Q: What does MACE-MPA-0 (machine-learned potential) give for Cu1 Mg2 Zr3 (P4/mmm, No. 123)?
A: The volume is 21 Å^3/atom.

Task: estimate the HISS result for Ag4SrAs2 (R-3m).
Answer: volume 21 Å^3/atom

Task: estimate the GGA-PBEsol result for Al2 Ga1 N4 Y1 (Pm, No. 6).
Answer: volume 12 Å^3/atom

Task: estimate the GGA-PBEsol result for Ge1 In4 S3 (I4/mmm, No. 139) (uniaxially strained by +1% along [100]).
Answer: volume 22 Å^3/atom

Task: estimate the r²SCAN result for Al1 Bi4 In3 (Pm, No. 6).
Answer: volume 37 Å^3/atom

Q: What does GGA-PBEsol give for lithium tetraselenophosphate (Pmn2₁, No. 31) (at 3 gigapascals)?
A: The volume is 21 Å^3/atom.

Q: What does Tersoff (force field) give for Ge3 Si1 (P4̄m2, No. 115) (at 6 gigapascals)?
A: The volume is 21 Å^3/atom.

Q: What does GGA-PBEsol give for ZnB2O4 (Cccm)?
A: The volume is 8 Å^3/atom.